Ga dangling bond with N_3 back-bonding and an added O, near the Si3N4/GaN interface on the polar faces, 0.6 Å from the Si3N4/Ga-face GaN(0001) interface (interface 1), on the GaN side; HISS (remark: one site in one model; the site was built around H, so may be tight; a lower structure may be missing; the passivant also bonds to other atoms; the defect moves or rebonds away from this site; not checked against measurements); energy change upon passivation, with atoms supplied by or released as O2 molecules and the Fermi energy at the center of the GaN bandgap (negative when exothermic) -3.17 eV; passivation reaction energy (negative if exothermic) from H2O, releasing H2 (Fermi level at mid-gap of GaN) -0.41 eV
(V_S + O) near the interface of monolayer WS2 with an overlying amorphous HfO2 film, defect depth 1.5 Å from interface 1, host monolayer WS2; HSE06+D3(BJ) (remark: one site in one model; not checked against measurements); passivation reaction energy (negative = exothermic) with O2 molecules as the reservoir, EF at mid-gap of monolayer WS2 -4.46 eV; passivation reaction energy (negative if exothermic) from H2O, releasing H2 (Fermi level at mid-gap of monolayer WS2) -1.84 eV